First-principles data

Within a thermal average over PBEsol's bands (fitted to HSE06's), r-boron monosulfide (R-3m, rhombohedral) (carriers: electrons) (remark: not converged) is found to have an electron conductivity effective mass (HSE06) of 0.900 mₑ.
tetragonal Nb3ScO (P4/mmm, tetragonal) was studied in GGA-PBEsol, where its bulk modulus K equals 174 GPa.